DFT results

Task: estimate the scalar-relativistic CCSD(T) result for the arsenic–cadmium neutral-atom pair in isolation (state: lowest found, energy reference: free atoms) (remark: not checked against measurements).
Answer: interaction energy at a separation of 0.8 Å 468.1 eV, interaction energy at a separation of 0.9 Å 291.0 eV, interaction energy at a separation of 1 Å 179.5 eV, interaction energy at a separation of 1.1 Å 112.0 eV, interaction energy at a separation of 1.2 Å 70.85 eV and interaction energy at a separation of 1.3 Å 45.56 eV

Q: What does scalar-relativistic PBE0 give for the bromine–rhenium neutral-atom pair in isolation (state: lowest found, energy reference: free atoms) (remark: not checked against measurements)?
A: The interaction energy at a separation of 0.35 Å is 8949.8 eV, the interaction energy at a separation of 0.4 Å is 6124.1 eV, the interaction energy at a separation of 0.45 Å is 4321.5 eV, the interaction energy at a separation of 0.5 Å is 3093.0 eV, the interaction energy at a separation of 0.6 Å is 1616.8 eV and the interaction energy at a separation of 0.7 Å is 905.7 eV.

Q: What does scalar-relativistic r2SCAN give for the phosphorus–argon neutral-atom pair in isolation (state: lowest found, energy reference: free atoms) (remark: not checked against measurements)?
A: The interaction energy at a separation of 1.6 Å is 7.156 eV, the interaction energy at a separation of 1.8 Å is 3.862 eV, the interaction energy at a separation of 2 Å is 2.524 eV, the interaction energy at a separation of 2.2 Å is 2.011 eV, the interaction energy at a separation of 2.4 Å is 1.147 eV and the interaction energy at a separation of 2.6 Å is 0.630 eV.

Q: What does scalar-relativistic r2SCAN give for the beryllium–gallium neutral-atom pair in isolation (state: lowest found, energy reference: free atoms) (remark: not checked against measurements)?
A: The interaction energy at a separation of 0.1 Å is 8753.8 eV, the interaction energy at a separation of 0.125 Å is 6090.0 eV, the interaction energy at a separation of 0.15 Å is 4421.3 eV, the interaction energy at a separation of 0.2 Å is 2516.2 eV, the interaction energy at a separation of 0.25 Å is 1547.8 eV and the interaction energy at a separation of 0.3 Å is 1018.1 eV.

Q: What does scalar-relativistic ωB97M-V give for the phosphorus–xenon neutral-atom pair in isolation (state: lowest found, energy reference: free atoms) (remark: not checked against measurements)?
A: The interaction energy at a separation of 2 Å is 3.895 eV, the interaction energy at a separation of 2.2 Å is 2.138 eV, the interaction energy at a separation of 2.4 Å is 1.446 eV, the interaction energy at a separation of 2.6 Å is 1.231 eV, the interaction energy at a separation of 2.8 Å is 0.712 eV and the interaction energy at a separation of 3 Å is 0.377 eV.

Task: estimate the scalar-relativistic PBE0 result for the arsenic–thallium neutral-atom pair in isolation (state: lowest found, energy reference: free atoms) (remark: not checked against measurements; lacks spin-orbit coupling, which matters here).
Answer: interaction energy at a separation of 1.1 Å 139.2 eV, interaction energy at a separation of 1.2 Å 87.99 eV, interaction energy at a separation of 1.3 Å 56.10 eV, interaction energy at a separation of 1.4 Å 35.87 eV, interaction energy at a separation of 1.5 Å 22.82 eV and interaction energy at a separation of 1.6 Å 14.31 eV

Task: estimate the scalar-relativistic ωB97M-V result for the magnesium–mercury neutral-atom pair in isolation (state: lowest found, energy reference: free atoms) (remark: not checked against measurements).
Answer: interaction energy at a separation of 0.25 Å 9083.5 eV, interaction energy at a separation of 0.3 Å 5829.3 eV, interaction energy at a separation of 0.35 Å 3933.5 eV, interaction energy at a separation of 0.4 Å 2753.9 eV, interaction energy at a separation of 0.45 Å 1972.7 eV and interaction energy at a separation of 0.5 Å 1437.0 eV

Task: estimate the scalar-relativistic CCSD(T) result for an isolated pair of neutral N and La atoms (lowest electronic state found, relative to the separate atoms) (remark: not checked against measurements).
Answer: interaction energy at a separation of 1.1 Å 32.49 eV, interaction energy at a separation of 1.2 Å 15.99 eV, interaction energy at a separation of 1.3 Å 6.178 eV, interaction energy at a separation of 1.4 Å 0.463 eV and interaction energy at a separation of 1.5 Å -2.769 eV

Q: What does scalar-relativistic MP2 give for the chromium–indium neutral-atom pair in isolation (state: lowest found, energy reference: free atoms) (remark: not checked against measurements)?
A: The interaction energy at a separation of 0.3 Å is 7641.6 eV, the interaction energy at a separation of 0.35 Å is 5143.6 eV, the interaction energy at a separation of 0.4 Å is 3594.4 eV, the interaction energy at a separation of 0.45 Å is 2596.4 eV, the interaction energy at a separation of 0.5 Å is 1924.2 eV and the interaction energy at a separation of 0.6 Å is 1047.2 eV.

Q: What does scalar-relativistic CCSD(T) give for the fluorine–calcium neutral-atom pair in isolation (state: lowest found, energy reference: free atoms) (remark: not checked against measurements)?
A: The interaction energy at a separation of 0.4 Å is 844.2 eV, the interaction energy at a separation of 0.45 Å is 633.8 eV, the interaction energy at a separation of 0.5 Å is 473.0 eV, the interaction energy at a separation of 0.6 Å is 259.2 eV, the interaction energy at a separation of 0.7 Å is 144.5 eV and the interaction energy at a separation of 0.8 Å is 83.81 eV.

Task: estimate the scalar-relativistic ωB97M-V result for the argon–titanium neutral-atom pair in isolation (state: lowest found, energy reference: free atoms) (remark: not checked against measurements).
Answer: interaction energy at a separation of 3 Å 0.209 eV

Q: What does scalar-relativistic CCSD(T) give for a pair of neutral Mg atoms in vacuum (state: lowest found, energy reference: free atoms) (remark: not checked against measurements)?
A: The interaction energy at a separation of 1.4 Å is 12.57 eV, the interaction energy at a separation of 1.5 Å is 10.07 eV, the interaction energy at a separation of 1.6 Å is 8.145 eV, the interaction energy at a separation of 1.8 Å is 5.388 eV, the interaction energy at a separation of 2 Å is 3.360 eV and the interaction energy at a separation of 2.2 Å is 1.990 eV.

Q: What does scalar-relativistic ωB97M-V give for an isolated pair of neutral Sb and Au atoms (lowest electronic state found, relative to the separate atoms) (remark: not checked against measurements)?
A: The interaction energy at a separation of 0.9 Å is 521.9 eV, the interaction energy at a separation of 1 Å is 331.8 eV, the interaction energy at a separation of 1.1 Å is 214.5 eV, the interaction energy at a separation of 1.2 Å is 139.5 eV, the interaction energy at a separation of 1.3 Å is 89.86 eV and the interaction energy at a separation of 1.4 Å is 57.16 eV.

Task: estimate the scalar-relativistic LDA result for an isolated pair of neutral Cl and Au atoms (lowest electronic state found, relative to the separate atoms) (remark: not checked against measurements).
Answer: interaction energy at a separation of 1.3 Å 31.53 eV, interaction energy at a separation of 1.4 Å 18.31 eV, interaction energy at a separation of 1.5 Å 9.692 eV, interaction energy at a separation of 1.6 Å 4.123 eV, interaction energy at a separation of 1.8 Å -1.567 eV and interaction energy at a separation of 2 Å -3.485 eV

Q: What does scalar-relativistic CCSD(T) give for the palladium–rhenium neutral-atom pair in isolation (state: lowest found, energy reference: free atoms) (remark: not checked against measurements)?
A: The interaction energy at a separation of 0.4 Å is 7765.3 eV and the interaction energy at a separation of 1 Å is 245.2 eV.

Task: estimate the scalar-relativistic CCSD(T) result for the rhenium–mercury neutral-atom pair in isolation (state: lowest found, energy reference: free atoms) (remark: not checked against measurements; lacks spin-orbit coupling, which matters here; less sure, as one determinant describes the pair poorly).
Answer: interaction energy at a separation of 1.6 Å 28.68 eV and interaction energy at a separation of 1.8 Å 13.57 eV

Q: What does scalar-relativistic Hartree-Fock give for the iron–cadmium neutral-atom pair in isolation (state: lowest found, energy reference: free atoms) (remark: not checked against measurements)?
A: The interaction energy at a separation of 2.2 Å is 2.379 eV, the interaction energy at a separation of 2.4 Å is 1.430 eV and the interaction energy at a separation of 2.6 Å is 0.820 eV.

Task: estimate the scalar-relativistic CCSD(T) result for the strontium–thallium neutral-atom pair in isolation (state: lowest found, energy reference: free atoms) (remark: not checked against measurements).
Answer: interaction energy at a separation of 0.45 Å 5065.1 eV, interaction energy at a separation of 0.5 Å 3607.9 eV, interaction energy at a separation of 0.6 Å 1971.8 eV, interaction energy at a separation of 0.7 Å 1161.7 eV, interaction energy at a separation of 0.8 Å 705.9 eV and interaction energy at a separation of 0.9 Å 436.1 eV

Task: estimate the scalar-relativistic r2SCAN result for a pair of neutral Ru atoms in vacuum (state: lowest found, energy reference: free atoms) (remark: not checked against measurements).
Answer: interaction energy at a separation of 0.3 Å 11343.1 eV, interaction energy at a separation of 0.35 Å 7795.0 eV, interaction energy at a separation of 0.4 Å 5392.0 eV, interaction energy at a separation of 0.45 Å 3806.9 eV, interaction energy at a separation of 0.5 Å 2780.7 eV and interaction energy at a separation of 0.6 Å 1582.8 eV

Q: What does scalar-relativistic ωB97M-V give for the arsenic–rhenium neutral-atom pair in isolation (state: lowest found, energy reference: free atoms) (remark: not checked against measurements)?
A: The interaction energy at a separation of 0.35 Å is 8505.9 eV, the interaction energy at a separation of 0.4 Å is 5792.0 eV, the interaction energy at a separation of 0.45 Å is 4079.5 eV, the interaction energy at a separation of 0.5 Å is 2930.6 eV, the interaction energy at a separation of 0.6 Å is 1533.5 eV and the interaction energy at a separation of 0.7 Å is 845.3 eV.

Task: estimate the scalar-relativistic PBE0 result for the neon–yttrium neutral-atom pair in isolation (state: lowest found, energy reference: free atoms) (remark: not checked against measurements).
Answer: interaction energy at a separation of 1.8 Å 2.625 eV, interaction energy at a separation of 2 Å 1.243 eV, interaction energy at a separation of 2.2 Å 0.660 eV, interaction energy at a separation of 2.4 Å 0.372 eV, interaction energy at a separation of 2.6 Å 0.231 eV and interaction energy at a separation of 2.8 Å 0.148 eV

Task: estimate the scalar-relativistic Hartree-Fock result for the copper–ruthenium neutral-atom pair in isolation (state: lowest found, energy reference: free atoms) (remark: not checked against measurements).
Answer: interaction energy at a separation of 0.3 Å 8121.6 eV, interaction energy at a separation of 0.35 Å 5460.3 eV, interaction energy at a separation of 0.4 Å 3778.0 eV, interaction energy at a separation of 0.45 Å 2701.6 eV, interaction energy at a separation of 0.5 Å 1988.2 eV and interaction energy at a separation of 0.6 Å 1043.7 eV

Q: What does scalar-relativistic Hartree-Fock give for the tantalum–thallium neutral-atom pair in isolation (state: lowest found, energy reference: free atoms) (remark: not checked against measurements; lacks spin-orbit coupling, which matters here)?
A: The interaction energy at a separation of 1.2 Å is 141.0 eV, the interaction energy at a separation of 1.3 Å is 94.18 eV, the interaction energy at a separation of 1.4 Å is 63.85 eV, the interaction energy at a separation of 1.5 Å is 43.65 eV, the interaction energy at a separation of 1.6 Å is 30.05 eV and the interaction energy at a separation of 1.8 Å is 14.06 eV.

Task: estimate the scalar-relativistic MP2 result for the potassium–krypton neutral-atom pair in isolation (state: lowest found, energy reference: free atoms) (remark: not checked against measurements).
Answer: interaction energy at a separation of 1.5 Å 27.73 eV, interaction energy at a separation of 1.6 Å 20.41 eV, interaction energy at a separation of 1.8 Å 10.92 eV, interaction energy at a separation of 2 Å 5.697 eV, interaction energy at a separation of 2.2 Å 2.916 eV and interaction energy at a separation of 2.4 Å 1.476 eV

Task: estimate the scalar-relativistic ωB97M-V result for an isolated pair of neutral Cl and Cr atoms (lowest electronic state found, relative to the separate atoms) (remark: not checked against measurements).
Answer: interaction energy at a separation of 0.5 Å 842.4 eV, interaction energy at a separation of 0.6 Å 496.3 eV, interaction energy at a separation of 0.7 Å 298.9 eV, interaction energy at a separation of 0.8 Å 176.4 eV, interaction energy at a separation of 0.9 Å 106.6 eV and interaction energy at a separation of 1 Å 68.06 eV

Q: What does scalar-relativistic PBE0 give for an isolated pair of neutral N and Cr atoms (lowest electronic state found, relative to the separate atoms) (remark: not checked against measurements)?
A: The interaction energy at a separation of 0.8 Å is 57.17 eV, the interaction energy at a separation of 0.9 Å is 30.07 eV, the interaction energy at a separation of 1 Å is 15.09 eV, the interaction energy at a separation of 1.1 Å is 6.447 eV, the interaction energy at a separation of 1.2 Å is 1.408 eV and the interaction energy at a separation of 1.3 Å is -1.373 eV.

Q: What does scalar-relativistic ωB97M-V give for an isolated pair of neutral Rh and I atoms (lowest electronic state found, relative to the separate atoms) (remark: not checked against measurements)?
A: The interaction energy at a separation of 0.35 Å is 8966.8 eV, the interaction energy at a separation of 0.4 Å is 6197.8 eV, the interaction energy at a separation of 0.45 Å is 4484.8 eV, the interaction energy at a separation of 0.5 Å is 3337.7 eV, the interaction energy at a separation of 0.6 Å is 1901.1 eV and the interaction energy at a separation of 0.7 Å is 1097.3 eV.

Task: estimate the scalar-relativistic LDA result for the chromium–lead neutral-atom pair in isolation (state: lowest found, energy reference: free atoms) (remark: not checked against measurements; lacks spin-orbit coupling, which matters here).
Answer: interaction energy at a separation of 1 Å 186.5 eV, interaction energy at a separation of 1.1 Å 123.5 eV, interaction energy at a separation of 1.2 Å 82.19 eV, interaction energy at a separation of 1.3 Å 54.29 eV, interaction energy at a separation of 1.4 Å 35.33 eV and interaction energy at a separation of 1.5 Å 22.68 eV

Q: What does scalar-relativistic CCSD(T) give for the beryllium–tin neutral-atom pair in isolation (state: lowest found, energy reference: free atoms) (remark: not checked against measurements)?
A: The interaction energy at a separation of 0.125 Å is 9142.5 eV, the interaction energy at a separation of 0.15 Å is 6664.2 eV, the interaction energy at a separation of 0.2 Å is 3960.9 eV, the interaction energy at a separation of 0.25 Å is 2517.6 eV, the interaction energy at a separation of 0.3 Å is 1661.1 eV and the interaction energy at a separation of 0.35 Å is 1139.0 eV.

Task: estimate the scalar-relativistic Hartree-Fock result for an isolated pair of neutral F and Al atoms (lowest electronic state found, relative to the separate atoms) (remark: not checked against measurements).
Answer: interaction energy at a separation of 0.35 Å 818.3 eV, interaction energy at a separation of 0.4 Å 575.9 eV, interaction energy at a separation of 0.45 Å 417.0 eV, interaction energy at a separation of 0.5 Å 310.6 eV, interaction energy at a separation of 0.6 Å 187.2 eV and interaction energy at a separation of 0.7 Å 124.3 eV

Q: What does scalar-relativistic CCSD(T) give for the ruthenium–antimony neutral-atom pair in isolation (state: lowest found, energy reference: free atoms) (remark: not checked against measurements)?
A: The interaction energy at a separation of 1 Å is 254.3 eV, the interaction energy at a separation of 1.1 Å is 166.5 eV, the interaction energy at a separation of 1.2 Å is 109.2 eV, the interaction energy at a separation of 1.3 Å is 70.95 eV, the interaction energy at a separation of 1.4 Å is 45.08 eV and the interaction energy at a separation of 1.5 Å is 28.34 eV.

Task: estimate the scalar-relativistic Hartree-Fock result for the tellurium–lanthanum neutral-atom pair in isolation (state: lowest found, energy reference: free atoms) (remark: not checked against measurements).
Answer: interaction energy at a separation of 0.35 Å 10443.8 eV, interaction energy at a separation of 0.4 Å 7260.1 eV, interaction energy at a separation of 0.45 Å 5197.1 eV, interaction energy at a separation of 0.5 Å 3798.1 eV, interaction energy at a separation of 0.6 Å 2092.1 eV and interaction energy at a separation of 0.7 Å 1269.1 eV